PW91 run on ordered AlP0.5As0.5 (R3m) finished: hole mass (harmonic mean over directions) = 0.283 m_e
DFT (LDA) run on (11-20)-oriented Ba2 Cl1 P1 surface (R-3m), 9.1 Å film finished: ionization energy = 3.2 eV
DFT-PBEsol run on (110)-oriented ordered Hf0.5Ti0.5C surface (P4/mmm), 8.9 Å film finished: density of states within about 0.2 eV of the Fermi level = 0.175 states/eV per atom
PET-MAD-S 1.6 (machine-learned potential) run on (11-20)-oriented ordered Al0.5Ga0.5N surface (P3m1), 9.5 Å film finished: surface energy = 2.2 J/m²